First-principles data

* α-cristobalite SiO2(101), θ(F) = 4.9 nm⁻², ligand transfer F* + AlCl(CH3)2 → Cl* + AlF(CH3)2, which hands Cl to a top Si atom (originally bonded to 3 O and 1 F), 1.63 nm² cell: r²SCAN+rVV10 (remark: not checked against measurements) pre-reaction adsorption energy, negative for a bound state -0.59 eV, overall reaction energy, separated reactants to separated products 0.32 eV
* SOCl2 adsorption complex on an isolated two-dimensional MoS2 single layer, coverage 0.72 per nm², intact: HSE06-D3//r²SCAN+rVV10 (remark: not checked against measurements) E_ads (negative for stable adsorption) -0.55 eV
* reaction OsS(g) + e⁻ → Os⁺(g) + S⁻(g) + e⁻: ωB97M-V//ωB97X-D3(BJ) (remark: not checked against measurements; includes a large, rough spin-orbit shift) minimum energy thermochemically required for the reaction at 0 K 10.28 eV
* lone In atom on a substrate-free pristine 1H-WSe2 single layer: r²SCAN+rVV10 (remark: this method missed its lab check) depth of the deepest binding site below the free-atom energy (positive if bound) 0.82 eV, relative energy of the permeation transition state (reference: isolated atom) 4.55 eV, ΔE at the most stable site vs. bulk In 1.82 eV, energy relative to bulk In at the transition state for passing through 7.20 eV
* alpha-Al2O3 (R-3c), Si on Al's site, charge 0, spin 1/2, about C3 symmetry, nucleus: Al with 6 O at 1.80 to 1.98 Å, 3.7 Å from the atom with the most spin, mean of 3 alike: PBEsol on HSE06 geometries (remark: this charge is never the stable one) quadrupole coupling constant CQ(²⁷Al) -4.33 MHz, site spin magnetisation (Voronoi-cell integration) 0.004 electrons
* a free-standing (011) film of 8 cation layers cut from monoclinic (P21/c) ZrO2, with 3 × (O replaced by 2 F) on each face per 38 Å² cell: r²SCAN+rVV10 (remark: the same calculation in HSE06 missed its lab check; the k-mesh can miss a band edge) ionisation potential from the bulk valence band maximum averaged over the two faces 9.64 eV
* amorphous indium-zinc oxide (1:5 In:Zn), In atom (bonded to 4 O and 1 H; to 5 O without the defect; 2.10 Å from the defect) at an O vacancy holding one H (charge +1; as H on metal; the missing O was bonded to 3 In; nearest metals In at 2.1 Å, In at 2.2 Å, In at 2.9 Å, In at 3.5 Å and Zn at 3.6 Å): DFT (r2SCAN) (remark: not checked against measurements; a learned potential made the glass; without the cell's charged background, about 0.2 eV higher per unit of positive charge; with the core hole its sign may differ) initial-state In 1s binding energy relative to the average for indium in the defect-free film 0.73 eV, change in the atom's initial-state In 1s binding energy on introducing the defect 0.56 eV
* gaseous ZnMe(GeH3), name: (germyl)(methyl)zinc: binary-encounter-Bethe (BEB) theory on Hartree-Fock orbitals with an ωB97M-V threshold (remark: not checked against measurements) ⟨σ_ion v⟩ for Maxwellian electrons at kT_e = 2 eV 3.9e-16 m³/s, ⟨σ_ion v⟩ for Maxwellian electrons at kT_e = 3 eV 2.9e-15 m³/s, ⟨σ_ion v⟩ for Maxwellian electrons at kT_e = 5 eV 1.8e-14 m³/s, ⟨σ_ion v⟩ for Maxwellian electrons at kT_e = 10 eV 8.4e-14 m³/s
* reaction MoCpCl2* → MoCpCl* + Cl* on Mo(110): optB88-vdW//rev-vdW-DF2 (remark: the same calculation in rev-vdW-DF2 missed its lab check; the saddle has no imaginary mode on a rigid slab; the saddle is mainly another motion than the bond's breaking) reaction barrier measured from the adsorbed reactant 0.22 eV
* diamond cubic elemental silicon, complex of a substitutional arsenic dopant and a substitutional platinum dopant, charge 0, spin 1/2, about Cs symmetry, nucleus: Si with 3 Si at 2.34 to 2.36 Å and 1 As at 2.38 Å, 3.88 Å from the atom with the most spin, mean of 2 alike: r²SCAN on HSE06 geometries (remark: the isotropic part lacks core polarization) A_iso(²⁹Si) -15.3 MHz, anisotropic ²⁹Si hyperfine constant b (A∥ = a + 2b) -2.14 MHz
* initially clean GaN(10-10) with 6.1 adsorbed HCl molecules per nm², removal of one surface atom as GaCl3(g), 0.99 nm² cell: RPBE//r²SCAN+rVV10 (remark: not checked against measurements; an upper bound) energy required for removal at the least strongly held site found, any ligands being taken from the surface 3.78 eV
* asymmetric 61.9° grain boundary (1 -5 5)/(-7 -1 1) (Σ17) in fcc Al: RPBE (remark: not checked against measurements; sensitive to the k-points) grain boundary energy 0.34 J m⁻²
* the gas-phase reaction GaCl2(NEt2) → GaCl(NEt2) + Cl: a collision-limit estimate on r²SCAN-D4//PBE0-D3(BJ) (remark: not checked against measurements) log₁₀ of the upper-bound high-pressure-limit rate coefficient in s⁻¹ at 200 °C -28.4, log₁₀ of the upper-bound high-pressure-limit rate coefficient in s⁻¹ at 300 °C -20.4, log₁₀ of the upper-bound high-pressure-limit rate coefficient in s⁻¹ at 400 °C -14.8
* In atom inserted into amorphous SiBCN containing 8% H, charge +1, Fermi level at mid-gap, mean over cells' lowest sites: DD-PBE0 on r²SCAN geometries (remark: not checked against measurements; the glass is a bond-switching model; the guest binds to a flaw of the glass in some cells; the glass settled further in some cells) E_sol vs. isolated In atom -1.93 eV
* rutile titanium(IV) oxide, substitutional hafnium on the titanium site, charge 0: DFT (r2SCAN) (remark: such values missed their lab check, which had only other elements) ΔEB(Ti 2p) relative to the perfect crystal (initial state, mean of 2 atoms 3.0 Å from the defect centre) -0.10 eV
* fluorinated monoclinic HfO2(001), with 7.6 bridging F per nm², recoil ejection of F from the surface, kick along the outward normal to the F atom, which has 2 F-Hf bonds to the surface and is outermost, 1.06 nm² cell at 0 K, one trajectory after a recoil of 8.735 eV: r²SCAN molecular dynamics (remark: the fragment may still share charge with the slab where its flight was stopped) force pulling the F atom back toward the surface at 5.84 fs 3.11 eV/Å, force pulling the F atom back toward the surface at 12.28 fs 3.17 eV/Å, force pulling the F atom back toward the surface at 18.36 fs 2.49 eV/Å, force pulling the F atom back toward the surface at 26.66 fs 1.70 eV/Å, force pulling the F atom back toward the surface at 36.08 fs 1.18 eV/Å, force pulling the F atom back toward the surface at 44.72 fs 0.69 eV/Å
* single Rh adatom on uncoated TiC(100): transition-state theory on RPBE with r²SCAN+rVV10's prefactor (remark: the same calculation in r2SCAN+rVV10 missed its lab check on barriers) single-path hopping rate in the most favourable direction at 25 °C 7.2e+08 s⁻¹, single-path hopping rate in the most favourable direction at 100 °C 4.1e+09 s⁻¹, single-path hopping rate in the most favourable direction at 250 °C 3e+10 s⁻¹, single-path hopping rate in the most favourable direction at 400 °C 8.9e+10 s⁻¹
* isolated neutral In–Re atom pair, lowest electronic state found, positive if the Re end is positive: scalar-relativistic r²SCAN electric dipole moment at an internuclear distance of 0.9 Å 1.53 D, electric dipole moment at an internuclear distance of 1 Å 2.04 D, electric dipole moment at an internuclear distance of 1.1 Å 2.26 D, electric dipole moment at an internuclear distance of 1.2 Å 1.92 D, electric dipole moment at an internuclear distance of 1.3 Å 3.62 D, electric dipole moment at an internuclear distance of 1.4 Å 2.08 D
* monoclinic gallium sesquioxide, substitutional carbon on the oxygen site, on the O site with 3 Ga neighbours at a mean 1.87 Å, net spin 1 μB at charge +5 and 0 μB at charge +4: hybrid DFT (HSE06) (remark: it has rearranged away from the named sites; the same atoms are lower as another defect; an unsure charge correction) trap level Et − Ev (5+/4+) 0.54 eV, trap depth Ec − Et (5+/4+) 3.67 eV
* bare Cu(111), band of the symmetric C-H stretch of CH3 bonded to C (one mode per cell) at the reacting site after the step EtSH → SEt* + H* (EtSH dissociates at a bond to H), 0.9 nm² cell: DFT (PBEsol) (remark: the product may have lower forms) average length of the stretching bonds 1.106 angstrom
* amorphous indium gallium zinc oxide with an atomic ratio of In:Ga:Zn = 2:1:1, O atom (bonded to 2 In and 1 Ga at 1.81 to 2.13 Å), defect-free, quenched sample 5: r²SCAN with semicore states (remark: such values missed their lab check; a learned potential made the glass) C_Q(¹⁷O) 5.01 MHz
* O adatom on free-standing monolayer MoSi2N4: hybrid DFT (HSE06) (remark: such sites, shapes and spins missed their lab check) Bader charge of O for the defect in charge state 0 -1.57 e, overall spin moment when the charge is -1 1 μB, separation between the O atom and its closest neighbour, Si, for q = -1 1.53 angstrom, vertical height of O above the outermost atomic layer of the monolayer, charge state -1 2.31 angstrom, Bader charge of O for the defect in charge state -1 -1.59 e, overall spin moment when the charge is -2 0.0 μB
* body-centered tetragonal indium metal: DFT (PBEsol) (remark: not checked against measurements) AFS (sum of spin-up and spin-down) 41.8 Å⁻², mean Fermi velocity vF 16.5 ×10⁵ m/s, DOS at EF 0.410 states/(eV atom)
* SiF4 on Ir(111) precovered with 0.25 ML O in fcc sites, (2×2) cell, coverage 0.98 per nm², intact: r²SCAN+rVV10 (remark: not checked against measurements) E_ads (negative for stable adsorption) -0.38 eV
* model 2 of the SiO2/Si3N4 interface, N atom (bonded to 3 Si at 1.72 to 1.74 Å; 0.4 Å into the amorphous SiO2 from the interface) in a stack: HSE06 ΔSCF (remark: atoms' shifts narrowly missed their lab check; one small model of the interface; includes this model's interface dipole) N 1s chemical shift from the average binding energy in the bulk-like region of the amorphous Si3N4 0.35 eV
* a-InGaZnO4 (low density, 4.75 g/cc), In atom (neighbours O at 2.06, 2.11, 2.11, 2.20 and 2.23 Å; nearest metal Ga at 3.02 Å; 2.31 Å from the defect) at an O vacancy (charge +1; the missing O was bonded to 2 In and 1 Ga; nearest metals Ga at 1.7 Å, In at 2.3 Å, In at 2.3 Å, Ga at 3.3 Å and Zn at 3.3 Å): HSE06 on r²SCAN geometries (remark: a learned potential made the glass; this form is never the stable one in HSE06) site-projected s spin magnetisation (PAW sphere) 0.010 electrons, p spin population ρp inside the atom's PAW sphere 0.002 electrons, d-projected spin population within the atomic PAW sphere 0.001 electrons
* gaseous Ga(NEt2)⁺, doublet, cation of: (diethylamido)gallium: ωB97X-D3(BJ) net atomic charge of gallium in the Hirshfeld scheme 0.52 e, Hirshfeld partial charge on the diethylamino group 0.48 e, unpaired spin population on gallium from Hirshfeld analysis 0.03, net Hirshfeld spin of the N(C2H5)2 fragment 0.97
* D022-TiGa3: PBEsol + Boltzmann transport with electron-phonon scattering (remark: the same calculation in r2SCAN missed its lab check on Hall coefficients for a constant mean free path) ordinary low-field Hall coefficient RH for B ∥ a at 295 K (negative for electrons) -0.189 ×10⁻¹⁰ m³/C, ordinary part of the weak-field Hall coefficient at 295 K for H//c (RH < 0 if electron-like) 1.64 ×10⁻¹⁰ m³/C, direction-averaged ordinary low-field Hall coefficient RH at 295 K (negative for electrons) 0.422 ×10⁻¹⁰ m³/C, phonon-limited μH at 295 K (from directional averages) 3.7 cm²/Vs
* gaseous VO(NH2), name: amidooxovanadium: ωB97X-D3(BJ) net atomic charge of vanadium in the Hirshfeld scheme 0.64 e, net atomic charge of oxygen in the Hirshfeld scheme -0.42 e, total Hirshfeld charge of the coordinated NH2 group -0.21 e, unpaired spin population on vanadium from Hirshfeld analysis 2.11, unpaired spin population on oxygen from Hirshfeld analysis -0.12, net spin population on the amido moiety in the Hirshfeld scheme 0.01
* zinc-blende Si0.5Ge0.5, germanium self-interstitial, an ordered alloy, charge +2, atom: Si with 5 Ge at 2.40 to 2.53 Å, 2.5 Å from the defect: PBEsol ΔSCF on r²SCAN geometries (remark: such values missed their lab check; one k-point can split like atoms by about 0.3 eV; the frozen core may make Si's shifts 10 to 20% too large) EB(Si 2p) − EB(Si 2p, perfect crystal) 0.76 eV
* monoclinic HfO2, space group P21/c, with Ti substituted on 6.25% of the cation sublattice, stress-free, one quasi-random Hf30Ti2O64 cell: DFT-LDA (remark: not checked against measurements) mean electronic dielectric constant 5.13
* gaseous RuO2H2, name: dihydridodioxoruthenium: B2GP-PLYP-D3(BJ)//ωB97X-D3(BJ) (remark: not checked against measurements) AIE (cation rearranges) 9.98 eV, E(neutral) − E(anion) with both at the neutral equilibrium geometry 1.10 eV, EA_adiab 1.75 eV, anion VDE 1.80 eV